DFT results

| Crystal | Space group | System | Method | Remark | Result |
|---|---|---|---|---|---|
| intermetallic Sc4RuZn(110) slab | No. 123 | 9.1 Å film | DFT-HSE06 | - | calculated E_g 0.00 eV |
| K2Cd2STe2 | C2/m | - | SevenNet-l3i5 (machine-learned potential) | - | V/N 35.1 Å3/atom |
| intermetallic HfTiZnGa | No. 119 | - | r2SCAN+D3(BJ)+SOC | - | average DOS within approximately ±0.4 eV of the Fermi level 0.702 states/eV per atom |
| F1 I1 Rb1 | - | film, in (101) orientation,, about 8 Å thick (on the ordered crystal's own axes), with Na for the outermost Rb | DFT-r2SCAN | - | electron affinity 3.48 eV |
| Nb8FeS9 (niobium iron sulfide) | No. 160 | far pair | DFT-PBEsol | - | average DOS within approximately ±0.4 eV of the Fermi level 0.568 states/eV per atom; spin polarisation near the Fermi level -6.96 %; net μ_spin per cell 2.905 μB; largest local spin magnetic moment μ_spin 2.652 μB |
| C14 MgIr2(10-10) slab | - | 13.4 Å film | DFT-HSE06 | - | work function 4.17 eV |
| MnNi3 | P63/mmc | Cd substituting for Mn, 1 in 6 | DFT-HSE06 | doubtful: the cells may be in different spin or electronic states, so their differences needn't come from the stated change | ΔE_sub 0.85 eV |
| Ca3V2O8 (calcium vanadium oxide) | No. 12 | Ti incorporated on the vanadium sublattice, 1 in 8 | HISS | - | calculated energy of the lowest unoccupied state relative to the highest occupied state 3.275 eV; net μ_spin per cell 1 μB; largest local spin magnetic moment μ_spin 0.806 μB |